Simulation summary

Calculations on the (001) surface of SnGeO4 in P2/c (10.1 Å film) with hybrid DFT (HSE06) yield a calculated lowest direct bandgap of 2.231 eV. With DFT (r2SCAN), we obtain for W2MoGe2Si4 in Imm2 (remark: doubtful: it includes the strain energy of another functional's geometry) an E_f of -0.20 eV per atom. Calculations on InGa3Al2N6 in P3m1 with DFT-PBE yield a calculated width of the largest electronic gap close to EF of 0.951 eV and a calculated occupied-unoccupied gap of 0.951 eV. Calculations on P on the Se site in S₂Se₂VW in P6̄m2 (1 in 8) with PBE+D3(BJ) (remark: doubtful) yield a total spin moment per cell of 2.148 Bohr magnetons. Calculations on AlGaHf₂ in Cmmm with DFT-PBE yield a DOS within ~0.4 eV of EF of 0.692 states/eV per atom. With DFT-PBEsol, we obtain for a neutral Au vacancy in CuAuSn in I4/mmm (30-atom cell) an average nearest-neighbor outward relaxation at the defect site of -0.106 Å and a maximum host-atom displacement of 0.258 Å. Calculations on the (100) face of AsNb₂P in Imm2 (6.8 Å film) with WC (remark: doubtful: it includes the strain energy of another functional's geometry) yield a specific surface energy of 2.59 J/m2. Calculations on the (010) surface of TaNbAsP in Imm2 (6.8 Å film) with revPBE yield an E_vac − EF of 4.66 eV.